Formula & Symmetry & Case & Functional & Remark & Result \\
\hline
Mo1 Pd5 & Cmmm, #65 & v_Pd⁰ center (site 2 of 3), 36 atoms per supercell & r2SCAN meta-GGA & - & mean outward displacement of first-shell atoms from the defect site -0.043 Å; largest displacement magnitude among host-lattice atoms 0.156 Å \\
Au1 Ca2 N1(110) surface & Cmcm, #63 & 3.4-Å-thick slab & r2SCAN meta-GGA & - & ⟨dNN⟩ 2.332 Å; height difference between the highest and lowest nuclei in the film 3.181 Å; min. internuclear distance 2.098 Å \\
S2 Te1 Zn3 & P3m1, #156 & - & Hartree-Fock & - & calculated maximum bandgap in the neighbourhood of the Fermi energy 7.303 eV; calculated HOMO-LUMO energy gap ΔEHL 7.303 eV \\
Pt2 Ta1 & I4/mmm, #139 & - & r2SCAN-L & - & mean density of states in a window of roughly ±0.4 eV centred on EF 0.389 states/eV per atom \\
Heusler TiCo2Al & Fm-3m & Mn substituting for Ti, 1 in 8 & r2SCAN meta-GGA & - & energy of substitution 0.8 eV \\
TiPtS2Se2 & Pm & neutral S vacancy (next to 1 Pt and 2 Ti), 24-atom cell, from the pure elements & HSE06 hybrid DFT & doubtful: it includes the strain energy of another functional's geometry & formation energy E_f 1.1 eV \\
Ca3 Si1 Sn2 Sr3 & P-62c, #190 & - & PET-MAD-S 1.6 (machine-learned potential) & - & formation energy per atom -0.7 eV atom⁻¹ \\
Cu2 Pd1 Pt8 & P-1, #2 & Pd_Cu⁰ center, 33 atoms per supercell & r2SCAN meta-GGA & - & mean outward displacement of first-shell atoms from the defect site 0.030 Å; largest displacement magnitude among host-lattice atoms 0.056 Å \\
F2 Sr2 Te2 Zn1 & P-4m2, #115 & O_F center (site 2 of 2), site fraction 1/8 & SCAN+rVV10 & doubtful: it includes the strain energy of another functional's geometry & energy of substitution 2.4 eV \\
As2 Mg2 Sr1(11-20) surface & P-3m1, #164 & 8.8-Å-thick slab & DFT (PBEsol) & - & CBM depth below vacuum 3.1 eV \\
S2 Sc2 Se1 & Immm, #71 & Ti_Sc center, site fraction 1/18 & MACE-MPA-0 (machine-learned potential) & - & energy of substitution 1.6 eV \\
Ca9Te2SeC9 & P-62m & - & MACE-MPA-0 (machine-learned potential) & - & incompressibility 65 GPa \\